Compound	Space group	Functional	Result
NiSi$_{2}$Zr$_{2}$	Immm, no. 71	r2SCAN	theoretical density 6.196 g cm⁻³; mean nearest-neighbour (NN) spacing 2.497 Å; cell length a 3.680 Å; unit-cell edge length b 5.221 Å; unit-cell edge length c 8.294 Å; mean distance between the nickel site and the 4 closest atoms 2.302 Å
MgSSeTeZn$_{2}$	C2, no. 5	r2SCAN	theoretical density 4.421 g cm⁻³; mean nearest-neighbour (NN) spacing 2.468 Å; cell length a 5.826 Å; unit-cell edge length b 17.42 Å; unit-cell edge length c 5.830 Å; β (conventional cell) 90.41 degrees
Ag2ZnTiS3Te	Cm	r2SCAN	theoretical density 4.853 g cm⁻³; mean nearest-neighbour (NN) spacing 2.394 Å; cell length a 8.109 Å; unit-cell edge length b 7.820 Å; unit-cell edge length c 7.201 Å; β (conventional cell) 124.1 degrees
Co$_{3}$CsK$_{2}$Se$_{6}$	C2/m, no. 12	HSE06	theoretical density 5.391 g cm⁻³; mean nearest-neighbour (NN) spacing 2.638 Å; cell length a 6.384 Å; unit-cell edge length b 11.06 Å; unit-cell edge length c 7.816 Å; β (conventional cell) 105.8 degrees